Computed values

formula, symmetry, system, method, remark, result
potassium hexafluoroarsenate (KAsF₆), R3̄m, substitutional O on the F site, r2SCAN with HSE06 band edges, -, "ZPL for capture of a valence-band hole (initial charge state -1) 4.75 eV; structural relaxation energy after a defect of charge -1 captures a hole 1.82 eV; mean phonon energy ħω for hole capture at q = -1 63 meV; lower bound on the Huang–Rhys factor S for hole capture in charge state -1 28.8; ΔE_b (classical, nonradiative hole capture, q = -1) 1.18 eV; free-to-bound emission peak (radiative hole capture, initial q = -1) 2.93 eV"
cristobalite-type boron arsenate, I4̄, As self-interstitial, r2SCAN with HSE06 band edges, -, ZPL of the conduction-band-to-defect transition (initial charge state +1) 3.45 eV; Franck–Condon relaxation energy on electron trapping by the +1 charge state 2.13 eV; emission peak energy for radiative electron capture in charge state +1 1.32 eV; emission linewidth at 300 K for electron capture by the +1 charge state 0.86 eV
CaGa2S4, Fddd, "Ca on Ga's site, site 32h at 0.09 0.3 0.25", r2SCAN with HSE06 band edges, further charges may be stable, ZPL of the conduction-band-to-defect transition (initial charge state 0) 2.95 eV; Franck–Condon relaxation energy on electron trapping by the 0 charge state 0.71 eV; average phonon energy ⟨ħω⟩ for electron trapping at a defect of charge 0 36 meV; lower bound on the HR factor for electron capture at charge 0 19.6; classical barrier for electron capture by multiphonon emission at a center of charge 0 1.75 eV; emission peak energy for radiative electron capture in charge state 0 2.24 eV
CoMgBO₄, Pnma, substitutional Si on the B site, r2SCAN with HSE06 band edges, -, "ZPL for capture of a valence-band hole (initial charge state 0) 3.18 eV; structural relaxation energy after a defect of charge 0 captures a hole 0.54 eV; mean phonon energy ħω for hole capture at q = 0 79 meV; lower bound on the Huang–Rhys factor S for hole capture in charge state 0 6.8; ΔE_b (classical, nonradiative hole capture, q = 0) 3.22 eV; free-to-bound emission peak (radiative hole capture, initial q = 0) 2.64 eV"
ordered Ba₀.₇₅Sr₀.₂₅O, Cmmm, "O vacancy, site 4i at 0 0.26 0", r2SCAN with HSE06 band edges, further charges may be stable, "ZPL for capture of a valence-band hole (initial charge state +1) 2.40 eV; structural relaxation energy after a defect of charge +1 captures a hole 0.65 eV; mean phonon energy ħω for hole capture at q = +1 36 meV; lower bound on the Huang–Rhys factor S for hole capture in charge state +1 17.9; ΔE_b (classical, nonradiative hole capture, q = +1) 1.18 eV; free-to-bound emission peak (radiative hole capture, initial q = +1) 1.75 eV"
tetragonal lead(II) oxide, -, Pb self-interstitial, HSE06, -, "ZPL for capture of a valence-band hole (initial charge state +1) 1.43 eV; structural relaxation energy after a defect of charge +1 captures a hole 0.68 eV; mean phonon energy ħω for hole capture at q = +1 25 meV; ΔE_b (classical, nonradiative hole capture, q = +1) 0.20 eV; free-to-bound emission peak (radiative hole capture, initial q = +1) 0.75 eV; emission linewidth at 300 K for hole capture by the +1 charge state 0.46 eV"
K₂GeAs₂, Ibam, Ge self-interstitial, r2SCAN+rVV10 with HSE06 band edges, -, ZPL of the conduction-band-to-defect transition (initial charge state +1) 0.91 eV; Franck–Condon relaxation energy on electron trapping by the +1 charge state 0.22 eV; emission peak energy for radiative electron capture in charge state +1 0.69 eV; emission linewidth at 300 K for electron capture by the +1 charge state 0.26 eV
lithium scandate (LiScO₂), I4₁/amd, substitutional Pr on the Li site, r2SCAN with HSE06 band edges, -, "ZPL for capture of a valence-band hole (initial charge state +1) 4.49 eV; structural relaxation energy after a defect of charge +1 captures a hole 0.73 eV; mean phonon energy ħω for hole capture at q = +1 72 meV; lower bound on the Huang–Rhys factor S for hole capture in charge state +1 10.1; ΔE_b (classical, nonradiative hole capture, q = +1) 4.86 eV; free-to-bound emission peak (radiative hole capture, initial q = +1) 3.76 eV"
ZrO2, Pca21, La on Zr's site, HSE06, -, ZPL of the conduction-band-to-defect transition (initial charge state 0) 4.79 eV; Franck–Condon relaxation energy on electron trapping by the 0 charge state 1.51 eV; average phonon energy ⟨ħω⟩ for electron trapping at a defect of charge 0 72 meV; lower bound on the HR factor for electron capture at charge 0 21.1; classical barrier for electron capture by multiphonon emission at a center of charge 0 1.78 eV; emission peak energy for radiative electron capture in charge state 0 3.28 eV
Ca3ZrSi2O9, P21/c, "La on Ca's site, site 4e at 0.12 0.17 0.09", r2SCAN with HSE06 band edges, -, "ZPL for capture of a valence-band hole (initial charge state 0) 5.44 eV; structural relaxation energy after a defect of charge 0 captures a hole 1.24 eV; mean phonon energy ħω for hole capture at q = 0 64 meV; lower bound on the Huang–Rhys factor S for hole capture in charge state 0 19.3; ΔE_b (classical, nonradiative hole capture, q = 0) 3.57 eV; free-to-bound emission peak (radiative hole capture, initial q = 0) 4.20 eV"
tetragonal erbium phosphate, -, substitutional Mn on the Er site, r2SCAN with HSE06 band edges, -, ZPL of the conduction-band-to-defect transition (initial charge state 0) 6.15 eV; Franck–Condon relaxation energy on electron trapping by the 0 charge state 1.60 eV; average phonon energy ⟨ħω⟩ for electron trapping at a defect of charge 0 70 meV; lower bound on the HR factor for electron capture at charge 0 23.0; classical barrier for electron capture by multiphonon emission at a center of charge 0 3.24 eV; emission peak energy for radiative electron capture in charge state 0 4.55 eV
cubic Ti₃Zn₂O₈, -, substitutional Al on the Ti site, r2SCAN with HSE06 band edges, further charges may be stable, ZPL of the conduction-band-to-defect transition (initial charge state 0) 3.31 eV; Franck–Condon relaxation energy on electron trapping by the 0 charge state 1.20 eV; average phonon energy ⟨ħω⟩ for electron trapping at a defect of charge 0 56 meV; lower bound on the HR factor for electron capture at charge 0 21.4; classical barrier for electron capture by multiphonon emission at a center of charge 0 0.94 eV; emission peak energy for radiative electron capture in charge state 0 2.12 eV